Computed values

GGA-PBEsol gives Zn2Pt4Sc2PrLa in C222, No. 21 an average distance from Pr to its 8 nearest neighbors of 3.148 Å.